Calculated properties

formula	system	functional	remark	result
a-In–Ga–Zn–O with cation ratio In:Ga:Zn = 1:3:6	Zn atom (bonded to 4 O at 1.93 to 2.05 Å), quenched structure 5, no defects	r²SCAN with semicore states	such values missed their lab check; a learned potential made the glass	quadrupole coupling C_Q of ⁶⁷Zn -17.3 MHz
the reaction Ta(N(CH3)2)4(NH)* + H* → Ta(N(CH3)2)3(NH)* + HN(CH3)2* on N-terminated ε-TaN(10-11)	-	harmonic transition-state theory on optB88-vdW//rev-vdW-DF2	the same calculation in rev-vdW-DF2 missed its lab check on barriers	log10 of the forward rate constant in s⁻¹ (200 °C, per site at unit coverages) -11.2; log10 of the forward rate constant in s⁻¹ (300 °C, per site at unit coverages) -7.0; log10 of the forward rate constant in s⁻¹ (400 °C, per site at unit coverages) -4.0; log10 of the backward rate constant in s⁻¹ (300 °C, per site at unit coverages) -17.3
zinc blende AlN co-doped with 8.33% Be and 8.33% Zr on the cation sites	relaxed lattice parameters and positions (zero stress), one Al40Be4Zr4N48 SQS, no configurational averaging	PBEsol	not checked against measurements	lattice constant a 4.398 Å
hydroxylated hexagonal La2O3(0001), with 10.0 OH per nm²	surface O atom (bonded to H and La, and to Al of the adsorbate; donating an H bond to O; 0.4 Å above the adsorbate-free surface's top heavy atom) beside the adsorbed product of the step O-H* + O-AlEt2* → (O)2AlEt* + C2H6 (earlier: AlEt3 monomer binds at O-H and loses Et as C2H6), coverage 0.83 per nm²	HSE06 ΔSCF on r²SCAN+rVV10 geometries	its lab check passed, but had no case like this; one of several forms of this termination; the surface is metastable, as it has a lower form; the product may have lower forms; a little less sure, as it converged slowly	core-level O 1s binding energy (from the vacuum level of the adsorbate-free surface, calibrated to one measured line) 534.65 eV
interstitial H near the interface of amorphous Al2O3 on SnO(001)	amorphous Al2O3 layer, 4.9 Å away from interface 2, bonded to 1 oxygen when the charge is +1 and to 2 aluminum when it is -1	HISS	one site in one model; one charge is only metastable; its depth differs with its charge; the same calculation in HSE06 missed its lab check	transition level above valence band of SnO (+1/-1) 0.46 eV; transition level above valence band of SnO (0/-1) -0.93 eV
amorphous In-Zn-O with In:Zn = 1:2	Zn atom (bonded to 4 O and 1 H; to 5 O without the defect; 1.91 Å from the defect) at an O vacancy holding two H (charge +2; as one H on metal and a hydroxyl; the missing O was bonded to 2 In and 2 Zn; nearest metals In at 2.1 Å, Zn at 2.1 Å, Zn at 2.4 Å, In at 2.8 Å and Zn at 3.0 Å)	HSE06 on r²SCAN geometries	such values missed their lab check; a learned potential made the glass	quadrupole coupling C_Q of ⁶⁷Zn 9.0 MHz
the aqueous cleavage of the Ga-O bond of Ga(OH)2(H2O)-OZn(OH)(H2O)2 (a cluster model of an oxide of In, Ga, Zn or Sn, such as IGZO or ITO) by H3PO4	3 further explicit waters, etchant at 1 mol/L, direct path with no adduct	PBE0-D3(BJ)/SMD//B3LYP-D4	this method missed its lab check; the change with temperature is unreliable; another path, with a much lower barrier, may be taken instead; the metal has fewer neighbors than in many solids, so may react far more easily than its film; the metal may hold too few waters; ωB97M-V's barriers on metals are below measured ones; forms with a further bridge, which can be much lower, were left out	log10 of the Eyring rate per bond in s⁻¹ (80 °C, 1 mol/L of etchant) 6.3; log10 of the Eyring rate per bond in s⁻¹ (160 °C, 1 mol/L of etchant) 7.5
reaction Cu(Me-amd)* → Cu(CH3NC(CH3)NCH2)* + H* on Al-terminated θ-CuAl2(001) precovered with 6.2 C2H5 per nm²	1.46 nm² cell, Me-amd: N,N'-dimethylacetamidinate	harmonic transition-state theory on optB88-vdW//rev-vdW-DF2	the same calculation in rev-vdW-DF2 missed its lab check on clean surfaces' barriers; the surface itself rearranges; the layer rearranges into a higher form than its reference, and a lower one may exist; the layer has a lower arrangement that the search missed; may be too fast, as any rise to the separated fragments isn't counted	log10 of the forward rate constant in s⁻¹ (200 °C) -3.3; log10 of the forward rate constant in s⁻¹ (300 °C) -0.5; log10 of the forward rate constant in s⁻¹ (400 °C) 1.5